{"formula": "orthorhombic Sc2TiS4", "sg": "Cmmm", "case": "constrained to the Sc2HfS4 lattice", "xc": "WC", "electronic DOS in a window of about ±0.2 eV centered on the Fermi energy [states/eV per atom]": 0.594, "spin polarization P close to the Fermi level [%]": 34.23, "highest spin magnetic moment among all atomic sites [μ_B]": 0.521}